Computed values

[rev-vdW-DF2] Rh(hfac)(CO)2 adsorbed on Rh(211) precovered with 5.6 NH per nm², 1.78 nm² cell, hfac: hexafluoroacetylacetonate: shortest bond from adsorbate Rh to surface Rh = 2.73 Å, shortest bond from adsorbate C to surface Rh = 1.93 Å, shortest bond from adsorbate O to surface Rh = 2.23 Å, longest Rh-C bond length within the adsorbate = 2.05 Å, longest C-O bond length within the adsorbate = 1.39 Å, longest Rh-O bond length within the adsorbate = 2.18 Å